[r²SCAN] Cu2Ag3Al in P-62m: atomic volume = 14.9 Å^3/atom
[r²SCAN+rVV10] (010)-oriented Hf(CN2)2 surface in Pbcn: E_vac − E_VBM = 6.82 eV
[r²SCAN] Ti5Al2C2N in R-3m: crystal density = 4.28 g cm⁻³, decomposition energy (negative if stable) = 7 meV/atom, atomisation energy per atom = 6.10 eV/atom, total DOS at the Fermi energy = 0.41 per eV per atom
[r²SCAN] (10-12)-oriented Ti2GaO surface in P63/mmc: work function φ = 3.55 eV
[r²SCAN+rVV10] SrSe2S in P-421m: atomic volume = 24.9 Å^3/atom
[r²SCAN+rVV10] (10-14)-oriented ordered Sn0.2Ge0.8Te0.8S0.2 surface in R3m: surface energy per unit area = 0.45 J/m²
[DD-RSH-CAM with spin-orbit coupling] CdGeN2 in Pmc21: calculated band gap = 1.67 eV
[r²SCAN] ZrMnRh2 in P4/mmm: atomic volume = 15.8 Å^3/atom
[r²SCAN+rVV10] DyMoB4 in Pbam: Wulff shape elongation = 1.039, Wulff shape flatness = 1.03, fraction of the Wulff shape covered by the predominant {hkl} family = 34 %, weighted surface energy of the Wulff shape = 2.93 J/m², formation energy of a 5 nm nanoparticle = -0.465 eV/atom, sphericity Ψ of the equilibrium particle shape = 0.94
[an optimally tuned hybrid with spin-orbit coupling] Rb2SnTe5 in I4/mcm: calculated band gap = 1.05 eV
[r²SCAN] MgCu3Au4 in I4/mmm, neutral Cu vacancy: change in total supercell magnetisation on introducing a vacancy = 0.00 μ_B
[r²SCAN+rVV10] (20-25)-oriented Y2ReAl3 surface in R-3m: surface energy per unit area = 1.84 J/m²
[rev-vdW-DF2] BiSb2Te4 in R-3m: net magnetization = 0.00 μB per atom
[HSE06] Ra2Ac2O5 in Cmce: calculated lowest direct bandgap = 4.49 eV, crystal density = 9.48 g cm⁻³, decomposition energy (negative if stable) = 48 meV/atom
[r²SCAN] Dy2RuSi2 in C2/m: atomic volume = 19.6 Å^3/atom
[HSE06] SrAl2O4 in Pnma: net magnetization = 0.00 μB per atom